First-principles data

formula, space group, system, functional, remark, result
Ba2SrTi3O9, "Cmmm, orthorhombic", -2.25% uniaxial strain along [001], PBE, -, V/N 12.6 Å³ per atom
ordered Ga0.6Al0.4Sb0.2As0.8, "R3m, rhombohedral", -, MACE-MPA-0 (machine-learned potential), without LO-TO splitting, highest Γ-point phonon frequency 333 1/cm
Cu2MnGaSe4, "I-4, tetragonal", -1% uniaxial strain along [001], PBEsol, -, density of electronic states g(E) within roughly 0.2 eV on either side of the Fermi level 0.319 states/eV per atom; spin polarization around the Fermi energy 99.90 %; maximum local spin moment 3.812 Bohr magnetons; ΔE vs. the undeformed cell 0.277 meV/atom; axial stress under uniaxial loading (tensile positive) -0.359 GPa
NaZnO4, "P2/m, monoclinic", +1.5% uniaxial strain along [010], PBE+D3(BJ), -, density of electronic states g(E) within roughly 0.2 eV on either side of the Fermi level 0.778 states/eV per atom
CoAuNi2Si4, "Pm, monoclinic", -, PBEsol, -, V/N 12.8 Å³ per atom
ordered Ge0.5Sn0.5O2, "Cmmm, orthorhombic", +3% uniaxial strain along [010], PBEsol, -, longest Sn bond length in the first coordination shell 2.150 Å; average lateral strain -0.219 %
Sr2RuSnO6, "P4/mmm, tetragonal", at 8 GPa, vdW-DF-cx, not the ground state; doubtful, magnetic moment per atom 0.03 μB/atom
Au5Sb, "R32, rhombohedral", -, PET-OMAD-S (machine-learned potential), -, second-order elastic constant C11 47.10 GPa; second-order elastic constant C12 216.6 GPa; second-order elastic constant C13 124.3 GPa; second-order elastic constant C33 157.8 GPa; second-order elastic constant C44 11.71 GPa